Calculated properties

When a Zn atom (bonded to 4 O at 1.98 to 2.04 Å) in In-Zn-O in the amorphous phase (In:Zn at. ratio 2:1) (defect-free, melt-quenched sample 2) is calculated with DFT-r2SCAN (remark: such values missed their lab check; a learned potential made the glass), the quadrupole coupling C_Q of ⁶⁷Zn is 11.0 MHz and the field-gradient asymmetry η is 0.83.
We ran r2SCAN with semicore states on a Zn atom (bonded to 4 O at 1.96 to 2.09 Å) in low-density amorphous structure of InGaZnO4 at 5.53 grams per cubic centimetre (defect-free, melt-quenched sample 7) (remark: such values missed their lab check; a learned potential made the glass) and found that its quadrupole coupling C_Q of ⁶⁷Zn is -27.4 MHz.
We ran HSE06 on r2SCAN geometries on a Zn atom (bonded to 5 O; 3.99 Å from the defect) at interstitial H (charge -1; as a hydroxyl; nearest metals Ga at 2.4 Å, Zn at 2.6 Å, Zn at 2.8 Å, In at 2.9 Å and Ga at 3.0 Å) in amorphous indium gallium zinc oxide with an atomic ratio of In:Ga:Zn = 4:2:3 (remark: such values missed their lab check; a learned potential made the glass; metals trap two of the electrons, and in HSE06 such forms are almost never as stable as charge +1) and found that its quadrupole coupling C_Q of ⁶⁷Zn is 18.6 MHz.
We ran DFT-r2SCAN on a Zn atom (bonded to 4 O; 2.35 Å from the defect) at an O vacancy holding one H (charge -1; as H on metal; the missing O was bonded to 1 In, 1 Ga and 2 Zn; nearest metals In at 1.7 Å, In at 2.1 Å, Zn at 2.2 Å, Ga at 2.7 Å and Zn at 3.2 Å) in amorphous indium gallium zinc oxide with an atomic ratio of In:Ga:Zn = 1:1:2 (remark: such values missed their lab check; a learned potential made the glass; metals trap two of the electrons, and in HSE06 such forms are almost never as stable as charge +1; includes a lasting rearrangement of the glass) and found that its quadrupole coupling C_Q of ⁶⁷Zn is 29.9 MHz and its field-gradient asymmetry η is 0.55.